DFT results

pristine Ta(110), ordered monolayer of the carboxylic acid C19H38O2 (R-COOH → RCOO* + ½ H2, R = octadecyl) | rev-vdW-DF2 (remark: not checked against measurements; a small difference, which magnifies errors; at one density or more, a carboxylate has bent over, and binds through its carbon too) | reaction energy per additional molecule as coverage goes from 3.72 to 4.35 nm⁻² (negative if favourable): -3.2 eV | reaction energy per additional molecule as coverage goes from 4.35 to 5.21 nm⁻² (negative if favourable): -3.8 eV
clean (110) facet of RuAl, ordered monolayer of the phosphonic acid C2H7O3P (R-PO(OH)2 → RPO3H* + ½ H2, R = ethyl) | optB88-vdW on rev-vdW-DF2 geometries (remark: not checked against measurements; r2SCAN+rVV10's magnetism here may be an artefact; a small difference, which magnifies errors) | reaction energy per additional molecule as coverage goes from 3.19 to 3.99 nm⁻² (negative if favourable): -2.3 eV
clean (100) facet of TiC, ordered monolayer of the thiol C8H18S (R-SH → RS* + ½ H2, R = octyl) | r2SCAN+rVV10 on rev-vdW-DF2 geometries (remark: not checked against measurements; a small difference, which magnifies errors) | reaction energy per additional molecule as coverage goes from 3.57 to 4.29 nm⁻² (negative if favourable): -0.2 eV | reaction energy per additional molecule as coverage goes from 4.29 to 5.36 nm⁻² (negative if favourable): -1.0 eV
pristine Ru(10-10), ordered monolayer of the carboxylic acid C13H26O2 (R-COOH → RCOO* + ½ H2, R = dodecyl) | r2SCAN+rVV10 on rev-vdW-DF2 geometries (remark: not checked against measurements; a small difference, which magnifies errors) | reaction energy per additional molecule as coverage goes from 3.49 to 4.36 nm⁻² (negative if favourable): -3.2 eV